r²SCAN+rVV10, averaged at 300 K run on In2Ge2O7 (indium germanate) (P2_1/c) finished: mean hole mass = 3.10 mₑ
DFT (PBEsol) run on B2TaW (C2/m) finished: volume = 10.7 Å³/atom
r2SCAN meta-GGA run on B2BrCo4La3Si2 (P4/mmm) finished: bulk modulus = 77 GPa
r2SCAN meta-GGA run on Ti2TaO2N (P3121) finished: energy of formation = -2.30 eV/atom
DFT-LDA run on BaCs2O4Si (C2/m), (001) face finished: surface energy = 0.56 J/m2
r²SCAN+rVV10 run on Al2MgTe4 (I-4) finished: bulk modulus = 32 GPa
r²SCAN+rVV10, for its lowest face run on LiTi3Cu2 (P4/nmm) finished: surface energy = 0.70 J/m², work function = 3.52 eV
r²SCAN+U run on GdNaNi12O32Zn6 (P1) finished: shear modulus = 53 GPa, Young's modulus = 144 GPa
r2SCAN meta-GGA run on KLa2NaO8V2 (P2_1/m) (remark: the magnetic order is undecided) finished: largest atomic moment = 0.68 μB, magnetisation = 0.11 T, lead of parallel spins over the best other order = 1 meV per magnetic atom
r2SCAN meta-GGA run on Ba3Bi4Br8I4Sr9 (C2/m), (111) face finished: surface energy = 0.25 J/m2
r2SCAN meta-GGA run on Ag4As6HgO24PbZn4 (C2), (110) face (remark: may be polar) finished: surface energy = 0.56 J/m2
r2SCAN meta-GGA run on As2CNb2Si (P-4m2) finished: density = 7.15 g/cm³, cohesive energy = 5.33 eV/atom, states at Fermi level = 0.251 per eV per atom
r²SCAN+U, scaled to measurement run on Li2CaSiO4 (lithium calcium silicate) (I-42m) finished: energy of Mn²⁺'s emission from r2SCAN+U = 2.25 eV
r2SCAN meta-GGA run on Fe2Ru3Ta2 (I4/mmm) finished: net moment = 1.05 μB/atom
PBE0 run on Ga7O28Si8Tc (P1) finished: energy of formation = -2.40 eV/atom
r²SCAN+U run on orthorhombic cobalt orthovanadate finished: computed least direct gap = 2.51 eV
r2SCAN meta-GGA run on Hf3Ni3Sb4 (I-43d), (321) surface, no spin (remark: perhaps lowered by a distortion) finished: surface energy = 1.39 J/m2
r²SCAN+rVV10 run on AsKS2Sc2 (P-3m1) finished: computed least direct gap = 1.51 eV
r²SCAN+rVV10 run on TlErZnS3 (Cmcm) finished: density = 6.25 g/cm³, energy above competing phases = 47 meV/atom
r2SCAN meta-GGA run on La2NpO6 (Fddd) finished: volume = 14.4 Å³/atom
r2SCAN meta-GGA run on Ba6MgO26Sr20 (Cm) finished: density = 5.12 g/cm³, energy above competing phases = 63 meV/atom, cohesive energy = 5.15 eV/atom
r²SCAN+rVV10 run on Be2HgS5Zn2 (P2_1) finished: energy of formation = -0.91 eV/atom
r²SCAN+rVV10 run on LiAs3O8 (P2/c) finished: computed band gap = 1.15 eV
r2SCAN meta-GGA run on Sc2C3 (I4/mmm) finished: bulk modulus = 139 GPa